DFT results

- theta-CuGa2 [P4/mmm], Pt substituting for Cu, under -0.75% of biaxial strain in the (001) plane, 25% Pt: GGA-PBE density of states within about 0.4 eV of the Fermi level 0.267 states/eV per atom